First-principles data

According to HSE12s, substitutional gallium on the aluminum site (site 2 of 3) in Al<sub>4</sub>CuAg<sub>3</sub>La<sub>2</sub> in P-4m2, #115 (12.5% Ga) has a N(E) within ~0.4 eV of E<sub>F</sub> of 0.508 states/eV per atom. At the r²SCAN level, neutral interstitial boron in Os<sub>7</sub>Yb<sub>4</sub>Ge<sub>6</sub> in Im-3m, #229 (34-atom cell) shows a maximum host-atom displacement Δr<sub>max</sub> of 0.295 Å. At the HSE level, neutral interstitial oxygen in TlK in Cmce, #64 (24-atom cell, Tl-rich) (remark: doubtful: it includes the strain energy of another functional's geometry) shows a defect formation enthalpy ΔH<sub>f</sub> of -2.10 eV. According to LDA, the (100) surface of Y3Sc2InN6 in C2/m (15.0 Å film) has an electron affinity of 3.28 eV. At the PBEsol+D3(BJ) level, a neutral missing antimony atom (site 1 of 2) in Al<sub>3</sub>As<sub>2</sub>Sb in Pm, #6 (48-atom cell, from the pure elements) (remark: doubtful: it includes the strain energy of another functional's geometry) shows a defect formation enthalpy ΔH<sub>f</sub> of 3.26 eV. According to HSE12s, a (010)-oriented BiAuMgTe<sub>3</sub> surface in P2<sub>1</sub>/m, #11 (8.8 Å film) has an electron affinity of 4.11 eV. According to GGA-PBEsol, a (11-20)-oriented PtCaP surface in P6<sub>3</sub>/mmc, #194 (8.0 Å film) has a surface energy per unit area of 1.33 J/m². At the HSE level, substitutional iodine on the selenium site (site 1 of 4) in Zn<sub>5</sub>Cd<sub>3</sub>S<sub>4</sub>Se<sub>4</sub> in P3m1, #156 (1 in 12) shows a calculated largest E<sub>g</sub> near the Fermi energy of 1.328 eV and a calculated ε(lowest unoccupied) − ε(highest occupied) of 0.000 eV. At the LDA level, a neutral missing tellurium atom (site 2 of 7) in Zr<sub>3</sub>HfSeTe<sub>7</sub> in Pm, #6 (24-atom cell) shows a N(E) within ~0.4 eV of E<sub>F</sub> of 0.468 states/eV per atom. According to r²SCAN, L12 Pd<sub>3</sub>Yb (remark: doubtful) has a transverse wave speed c<sub>T</sub> in a polycrystalline solid of 1.901 km s⁻¹ and a θ<sub>D</sub> from the mean sound velocity of 247.6 K. At the r²SCAN level, Pd<sub>6</sub>TaTe in P4/mmm, #123 shows an a of 3.970 Å and a c of 8.200 Å. According to AM05, Heusler Ni<sub>2</sub>LiGe has a N(E) within ~0.4 eV of E<sub>F</sub> of 0.583 states/eV per atom. At the WC level, Ni<sub>3</sub>Pt<sub>4</sub>W<sub>2</sub> in C2/m, #12 (remark: doubtful: it includes the strain energy of another functional's geometry) shows a formation energy of -0.28 eV atom⁻¹. According to r²SCAN, a (110)-oriented Ga<sub>3</sub>Ti<sub>2</sub> surface in P4/m, #83 (8.8 Å film) has an average nearest-neighbor distance ⟨d<sub>NN</sub>⟩ of 2.655 Å, a film thickness t from the outermost nuclear positions of 7.774 Å and a shortest interatomic distance of 2.587 Å. At the r²SCAN level, Tl3In2I5 in C2/m shows a formation energy of -0.77 eV atom⁻¹. According to MACE-MPA-0 (machine-learned potential), Bi<sub>2</sub>Ti in I4/mcm, #140 (remark: without LO-TO splitting) has a highest-frequency Γ mode without LO–TO splitting of 205 cm-1. According to HISS, the (010) surface of FrHPo in Amm2 (6.2 Å film) has an electron affinity of 1.80 eV. According to r²SCAN, MgCa<sub>4</sub> in I4/m, #87 has an a of 9.757 Å and a c of 4.061 Å. According to GGA-PBEsol, cesium potassium zinc antimonide (Cs2K2ZnSb2) in #166 has an atomic volume of 45.7 Å^3/atom. At the HSE level, a (110)-oriented Zr<sub>3</sub>Sr<sub>2</sub>O<sub>8</sub> surface in C2/m, #12 (11.2 Å film) shows a calculated lowest direct band-gap energy E<sub>dir</sub> of 5.344 eV. According to LDA, a (100) film of Ti2C (about 10 Å thick, with Ta for the outermost Ti) has a calculated VBM–CBM gap of 0.00 eV. According to HSE, a film with its surfaces parallel to the (110) planes of PdMoV<sub>2</sub> (about 11 Å thick, with Pt for the outermost Pd) has a N(E) within ~0.2 eV of E<sub>F</sub> of 0.647 states/eV per atom. According to vdW-DF3-opt1, Al<sub>5</sub>Co<sub>4</sub>Ir in P4/mmm, #123 has a calculated VBM–CBM gap of 0.00 eV. At the MS-B86bl level, In<sub>2</sub>AgSbTe<sub>2</sub> in Cm, #8 shows a calculated ε(lowest unoccupied) − ε(highest occupied) of 0.149 eV.